| compound | space group | system | theory | remark | result |
|---|---|---|---|---|---|
| reaction Ru(dmpd)* + O* → Ru(CH3C(CH)CHC(CH2)CH3)* + OH* on Ru(0001) | - | dmpd: 2,4-dimethylpentadienyl | rev-vdW-DF2 | - | carbon-hydrogen distance in the activated complex (bond being broken) 1.50 angstrom; H-O bond length in the transition state (forming bond) 1.18 angstrom; magnitude of the imaginary vibrational wavenumber at the saddle point, slab kept rigid 1279 cm⁻¹; total net Bader charge of the adsorbed species in the TS geometry -0.70 e; zero-point energy correction to the forward activation energy -0.12 eV |
| alpha-SnO | P4/nmm | Bi on Sn's site | r2SCAN+rVV10 | - | Bader charge of the Bi atom in charge state +1 1.72 e |
| gaseous Bi(OMe)⁻ | - | doublet, anion of: methoxobismuth | ωB97X-D3(BJ) | - | Hirshfeld charge of the bismuth atom -0.53 e; charge on the MeO ligand from Hirshfeld population analysis -0.46 e; Hirshfeld spin population on the Bi atom 0.93; Hirshfeld ρ_spin(OCH₃) 0.07 |
| ZB InAs | - | selenium substituting for arsenic (Se_As), N_defect = 1e20 cm^-3, charge state +1, free-carrier scattering omitted | PBEsol (partly with r2SCAN force constants) + T-matrix and Boltzmann transport | the same calculation in r2SCAN missed its lab check on dopants that give free carriers; the defect's scattering is probably a little low; the host's gap nearly or wholly closes in this functional | mean defect-induced phonon scattering rate at 0.5 THz 0.0088 ns⁻¹; mean defect-induced phonon scattering rate at 1 THz 0.83 ns⁻¹; mean defect-induced phonon scattering rate at 1.5 THz 13 ns⁻¹; mean defect-induced phonon scattering rate at 2 THz 5.2 ns⁻¹ |
| 4H-SiC (P63mc) with Ga on 2.08% of the Si sites (1.0×10²¹ cm⁻³) | - | periodic array of neutral dopants, site beside 4 C (hexagonal), at the undoped r2SCAN lattice, site symmetry 3m, no spin-orbit coupling | LAK on r2SCAN geometries | not checked against measurements; another form is close in energy, and other methods may prefer it | hole Fermi energy measured down from the top of the valence band 0.140 eV; E_CBM − EF 3.126 eV |
| the gas-phase dissociation GaMe3(NMe3) → GaMe3 + NMe3 | - | - | B2GP-PLYP-D3(BJ)//ωB97X-D3(BJ) | not checked against measurements | bond dissociation energy (BDE) at 0 K 0.94 eV |
| the gas-phase dissociative electron attachment e⁻ + Ru(OH)2 → Ru(OH) + OH⁻ | - | - | PBE0-D3(BJ)//ωB97X-D3(BJ) | not checked against measurements | thermodynamic threshold (T = 0 K) 2.37 eV |
| CH3C overlayer on Pt(111) | - | 1.29 nm² surface supercell | r2SCAN+rVV10//rev-vdW-DF2 | a forced packing, past saturation | integral formation energy per adsorbate at 14.8 nm⁻², CH4(g)/H2(g) references 3.76 eV |
| wurtzite AlN with Ca on 12.5% of the cation sites and Zr on 12.5% of the cation sites | - | stress-free, one quasi-random Al36Ca6Zr6N48 cell | DFT-PBEsol | not checked against measurements | lattice constant a 3.269 angstrom; c-axis lattice constant 5.071 angstrom |
| CHCHCHCCH adsorbed on Al-terminated θ-CuAl2(001) | - | - | rev-vdW-DF2 | - | shortest C–Al bond length between adsorbate and surface 1.96 angstrom; maximum C-H bond length within the adsorbate 1.11 angstrom; largest C-C bond length inside the adsorbate 1.45 angstrom |
| amorphous indium gallium zinc oxide with an atomic ratio of In:Ga:Zn = 1:2:1 | - | O vacancy holding one H (charge 0; as H on metal; the missing O was bonded to 1 In and 2 Ga; nearest metals In at 1.5 Å, Ga at 1.8 Å, Zn at 2.3 Å, Ga at 2.8 Å and Zn at 3.7 Å) | LAK on r2SCAN geometries | not checked against measurements; a learned potential made the glass; this form is never the stable one in HSE06 | square root of the second central moment of the full EPR spectrum due to In, Ga and H hyperfine interactions 310.5 mT; RMS field spread σB of the whole In, Ga and H EPR hyperfine pattern about its center of gravity (largest single-nucleus contribution excluded) 18.8 mT; effective fraction of the ~170-atom cell over which the spin is delocalised (participation ratio) 0.048 |
| amorphous indium gallium zinc oxide with an atomic ratio of In:Ga:Zn = 2:1:1 | - | Zn atom (bonded to 4 O; 2.82 Å from the defect) at an O vacancy (charge +2; the missing O was bonded to 3 In; nearest metals In at 2.2 Å, In at 2.5 Å, Ga at 2.7 Å, Zn at 2.7 Å and Zn at 2.8 Å) | DFT-r2SCAN | such values missed their lab check; a learned potential made the glass; includes a lasting rearrangement of the glass | zinc-67 quadrupolar coupling C_Q 25.3 MHz; η (EFG) 0.09 |
| gaseous TiBr4 | - | name: titanium tetrabromide | B2GP-PLYP-D3(BJ)//ωB97X-D3(BJ) | not checked against measurements | adiabatic ionization energy (AIE) 10.27 eV; vertical electron affinity EA_v 2.13 eV; electron affinity E(optimized neutral) − E(optimized anion) 2.61 eV; negative-ion vertical detachment energy 2.87 eV |
| amorphous Si3N4 with 4.3 NH2 and 4.3 NH per nm² | - | reaction N-H* + Mo(MeCp)(CO)2(NO) → N-Mo(CO)2(NO)* + MeCpH (Mo(MeCp)(CO)2(NO) = dicarbonyl(methylcyclopentadienyl)(nitrosyl)molybdenum) at a full inhibitor layer of acetylacetone (enol) (bound by Hacac + NH2* → C5H7O2* + NH3; 3.4 per nm²), 1.16 nm² cell, gas at 10 Pa | transition-state theory on rev-vdW-DF2//r2SCAN+rVV10 | not checked against measurements; from a constrained structure, not a true saddle; its edge-sharing tetrahedra may be unusually reactive; one patch of a glass that a learned potential made; the slab has a lower form; with estimated vibrations | base-10 logarithm of the unimolecular rate constant from the adsorbed state in s⁻¹ at 250 °C -43.7 |
| Al-doped m-ZrO2 (P21/c), 6.25 cat% Al, with 1.56% compensating O vacancies | - | +1% biaxial strain relative to the polar phase's (001) plane, lowest-energy orientation for this phase, one Zr30Al2O63 SQS cell | DFT-r2SCAN | not checked against measurements | mean static dielectric constant at fixed strain 19.1; static permittivity normal to the film at fixed strain, with its long axis in the film's plane and its twofold axis in the film's plane 22.0; mean electronic dielectric constant 4.72; lowest principal clamped static permittivity ε^S 16.1; second-largest principal static permittivity at constant strain 19.1; highest principal static k value at fixed strain 22.2 |
| orthorhombic Sc3Cu4Ge4 | Immm | r2SCAN-relaxed structure, a < b < c | r2SCAN + Boltzmann transport with a constant mean free path | not checked against measurements | transverse orbital magnetoresistance Δρ/ρ at Bλ = 100 T nm (averaged over three axes) 1.2 %; transverse orbital magnetoresistance Δρ/ρ at Bλ = 1000 T nm (averaged over three axes) 33 %; longitudinal orbital MR ratio [ρ(B) − ρ(0)]/ρ(0) at Bℓ = 100 T nm, three-axis mean 0.46 %; longitudinal orbital MR ratio [ρ(B) − ρ(0)]/ρ(0) at Bℓ = 1000 T nm, three-axis mean 7.7 % |
| CH4 on chlorinated m-HfO2(-111) with 2.3 on-top and 6.9 bridge-bonded Cl per nm² | - | intact molecule, surface coverage 0.76 nm^-2 | r2SCAN+rVV10 | - | deformation energy of the surface 0.00 eV; ΔE_def of the adsorbate 0.00 eV; interaction energy between the deformed adsorbate and the deformed surface -0.15 eV; dispersion component of the adsorption energy from the nonlocal correlation functional -0.10 eV; ΔZPVE upon adsorption 0.03 eV; maximum harmonic frequency of the adsorbate 3144 cm⁻¹ |
| atomic O adsorbed on bare Cu(100) | - | coverage 0.99 per nm² | vdW-DF2 | - | shortest bond from adsorbate O to surface Cu 2.04 angstrom |
| gas-phase reaction Al(CH3CH(CH2)CH3)2(Me-amd) → Al(CH3CH(CH2)CH3)2 + Me-amd | - | Me-amd: N,N'-dimethylacetamidinate | r2SCAN-D4//PBE0-D3(BJ) | not checked against measurements | ΔH_rxn at 298 K 475.5 kJ mol⁻¹ |
| hydroxylated α-Al2O3(0001), with 15.3 bridging OH per nm² | - | reaction O-H* + MgCp2 → O-Mg(C5H5)* + CpH (first ligand exchange), 1.37 nm² cell | HSE06-D3(BJ)//r2SCAN+rVV10 | not checked against measurements | E_ads before reaction (negative = bound) -1.40 eV; reaction energy ΔE, separated reactants → separated products -0.48 eV; overall reaction energy at the best site found, separated reactants to separated products -1.49 eV; ΔE_rxn from the separated reactants to the adsorbed products, prior to desorption -1.18 eV; ΔE_des of the gaseous product 0.70 eV |
| AlH(N(CH3)2)2 adsorbed on Al-terminated Al3Ta(110) | - | - | detailed balance with unit sticking on rev-vdW-DF2 | this method missed its lab check on binding energies | log10(kd/s⁻¹) for desorption at 200 °C -11.7; log10(kd/s⁻¹) for desorption at 300 °C -6.2; log10(kd/s⁻¹) for desorption at 400 °C -2.4 |
| surface reaction RhH(CO)4(ads) + H(ads) → Rh(CO)4(ads) + H2(ads) on Rh(111) | - | - | r2SCAN+rVV10//rev-vdW-DF2 | this method puts whole depositions too far uphill; a bond is so stretched that an adsorbate may be little more than its pieces; a ligand is bound by another atom than usual; the slab's lower magnetic state isn't used | ΔEr (each adsorbed species calculated separately) -0.31 eV |
| rutile SnO2 | - | yttrium substituting for tin (Y_Sn), lowest-energy configuration for each charge state | DD-r2SCAN | the supercell may bias an open shell's anisotropy; not checked against measurements | strain derivative of the formation energy in charge state 0 under tensile biaxial strain in the (001) plane -165 meV/%; strain derivative of the defect formation energy under uniaxial tension along [100], charge state 0 -33 meV/% |
| S_Mo at the (112)[1-10] symmetric tilt grain boundary in C11b MoSi2 | - | one solute per 0.82 nm² of boundary area | DFT-PBEsol | not checked against measurements; the solute relaxes over 1 Å off that site | lowest segregation energy, referenced to a substitutional site in bulk MoSi2 (negative values favour segregation) -2.02 eV |
| isolated system of one neutral sodium atom and one neutral argon atom | - | lowest electronic state obtained, classical binary collision, repulsive part of the potential only, energy in the centre-of-mass frame | scalar-relativistic CCSD(T) | not checked against measurements | cross section for momentum transfer at an energy of 100 eV 2.86 Å²; cross section for momentum transfer at an energy of 300 eV 1.45 Å²; cross section for momentum transfer at an energy of 1000 eV 0.670 Å²; cross section for momentum transfer at an energy of 3000 eV 0.268 Å² |
| dissociative ionization of gaseous MoCl2(CO) into MoCl(CO) + Cl⁺ + 2 e⁻ by electron impact | - | - | ωB97M-V//ωB97X-D3(BJ) | not checked against measurements; a ground state's spin is unsure | thermodynamic threshold (T = 0 K) 16.57 eV |
| short-circuited W(110)/Hf0.5Zr0.5O2(001)/W(110) capacitor with a polar Pca2_1 film | - | 8 cation planes thick, ordered alloy, bcc W strained to fit the film, abrupt single-domain model, polarization counted from cubic fluorite, with 1/2 O removed for each outermost cation at its top interface, polarized away from the top interface, planes counted from the interface that the polarization points away from | r2SCAN+rVV10 | not checked against measurements | average atoms-in-molecules (AIM) charge per cation in cation layer 1 2.32 e; average atoms-in-molecules (AIM) charge per cation in cation layer 2 2.67 e; average atoms-in-molecules (AIM) charge per cation in cation layer 3 2.67 e; average atoms-in-molecules (AIM) charge per cation in cation layer 4 2.67 e; average atoms-in-molecules (AIM) charge per cation in cation layer 5 2.67 e; average atoms-in-molecules (AIM) charge per cation in cation layer 6 2.67 e |
| a-In-Zn-O (cation ratio In:Zn = 1:3) | - | O atom (bonded to 4 Zn; 2.64 Å from the defect) at interstitial H (charge -1; as H on metal; nearest metals Zn at 1.6 Å, Zn at 1.8 Å, Zn at 1.8 Å, Zn at 2.5 Å and Zn at 3.3 Å) | LAK on r2SCAN geometries | such values missed their lab check; a learned potential made the glass; usually not the lowest form at this charge | ¹⁷O quadrupolar coupling constant C_Q 0.67 MHz |
| underdense amorphous InGaZnO4 of density 4.75 g/cm³ | - | O atom (neighbours Ga at 1.91 Å (which has 3 O), Zn at 1.95 Å (3 O), Zn at 1.97 Å (4 O), In at 2.35 Å (5 O); 2.85 Å from the defect) at an O vacancy (charge +1; the missing O was bonded to 1 In, 2 Ga and 1 Zn; nearest metals Ga at 1.9 Å, Ga at 2.1 Å, In at 2.3 Å, Zn at 2.5 Å and Ga at 2.9 Å) | HSE06 on r2SCAN geometries | a learned potential made the glass; this form is never the stable one in HSE06 | spin-up minus spin-down s-electron count in the atomic PAW sphere 0.011 electrons; atomic p spin population (PAW sphere) 0.035 electrons |
| aqueous conversion of [Zr(C3H4O3)(OH)2(H2O)3] (distorted pentagonal bipyramidal, singlet, ligand bound by 1 alcohol O and 1 carboxyl O) to [Zr(C3H4O3)(OH)2(H2O)2] (octahedral, singlet, ligand bound by 1 alcohol O and 1 carboxyl O) | - | balanced by liquid water; ligand, in any protonation state: L-lactate | PBE0-D3(BJ)/SMD//B3LYP-D4 with no outer waters | not checked against measurements | standard Gibbs energy difference (products − reactants) at 25 °C -16.1 kJ mol⁻¹ |
| cleavage of fluorine from surface-bound AlF2, with AlF and F both staying adsorbed, on RuAl(100) terminated by aluminum | - | - | rev-vdW-DF2 | - | aluminum-fluorine distance in the activated complex (bond being broken) 3.64 angstrom; magnitude of the imaginary vibrational wavenumber at the saddle point, slab kept rigid 46 cm⁻¹; total net Bader charge of the adsorbed species in the TS geometry -1.35 e; zero-point energy correction to the forward activation energy -0.02 eV |
| the gas-phase reaction SbH2(OMe) → SbH3 + HCHO | - | - | transition-state theory on CCSD(T)//PBE0-D3(BJ) | not checked against measurements | log10 k_uni (s⁻¹) in the high-pressure limit at 200 °C -14.0; log10 k_uni (s⁻¹) in the high-pressure limit at 300 °C -9.3; log10 k_uni (s⁻¹) in the high-pressure limit at 400 °C -5.9 |